First-principles data

Crystal	Case	Method	Remark	Infrared intensity (per cell, field normal to the surface) [km/mol]
(110)-oriented silicon with hydrogen surface termination outside the reaction site	band of the Ge-Si stretch of SiH bonded to two Cl and Ge (mixed with the skeletal bend at SiH bonded to two Cl and Ge; one mode per cell) at the reacting site after the step SiH2Cl2(g) → SiHCl2* + H* (at two bonded surface atoms (bare Ge and bare Ge)), cell covering 1.3 square nanometres	PBEsol	not checked against measurements; the product may have lower forms	0.1